Computed values

gaseous Sn(SMe)4, name: tetrakis(methanethiolato)tin by binary-encounter-Bethe (BEB) theory on Hartree-Fock orbitals with an ωB97M-V threshold (remark: not checked against measurements) -> maximum total electron ionization cross section σ_max 30.6 Å², energy of the electron-impact ionisation cross-section maximum 64 eV
periclase (MgO), Ni_Mg defect, neutral, 2 unpaired electrons by PBEsol -> Ni self-force constant (same in all directions) 11.5 eV/Å²